As3Ga3N4Sb2 (space group P3m1), P = 3 GPa by DFT-LDA => theoretical band gap Eg 0.00 eV
Co2NiSi6 (space group P-3m1), P = 8 GPa by optB88-vdW => theoretical band gap Eg 0.00 eV
SnSi4C (space group Cm), -2.25% biaxial strain in the (010) plane by GGA-PBEsol => theoretical band gap Eg 0.00 eV
TaW3S7Se (space group P3m1), ε_biax = -3% in the (0001) plane by GFN1-xTB (tight binding) => theoretical band gap Eg 0.00 eV
cubic potassium zinc trifluoride by GGA-PBEsol => theoretical band gap Eg 3.71 eV
SnGeO4 (space group P-421m) by GGA-PBE => theoretical band gap Eg 1.02 eV
Cu4OS (space group P-43m), uniaxial strain ε = +1% along [111] by GW (G0W0 from LDA) => theoretical band gap Eg 1.73 eV
MgCd2Se3 (space group P3m1), P3m1 order with 33% unlike pairs by GGA-PBE => theoretical band gap Eg 0.95 eV